Mg3O8Ta2 [C2/c], n-type conduction
functional: r²SCAN with spin–orbit coupling
remark: The electrons are so heavy that they may hop rather than move in bands, which the calculation assumes
Seebeck coefficient at 300 K (doping 1e+18 per cm³): -766 μV/K
Seebeck coefficient at 300 K (doping 1e+19 per cm³): -568 μV/K
Seebeck coefficient at 300 K (doping 1e+20 per cm³): -369 μV/K
Seebeck coefficient at 300 K (doping 1e+21 per cm³): -171 μV/K